First-principles data

PBEsol gives the band of the Si-O stretch of OH bonded to Si (mixed with the motion of the slab's own bonds; the lower in wavenumber of 2 such; 2 modes per cell) at the reacting site after the step O-SiMe3* + SiCl4 → O-SiCl3* + SiMe3Cl (earlier: SiMe3(NMe2) binds at O-H and loses NMe2 as HNMe2) on alpha-cristobalite SiO2 (101) surface carrying 4.9 × 10¹⁴ single silanols/cm² (in-plane cell area of 1.6 nm²) (remark: such values missed their lab check in r2SCAN+rVV10; the product may have lower forms) a harmonic wavenumber (intensity-weighted mean) of 924 cm-1.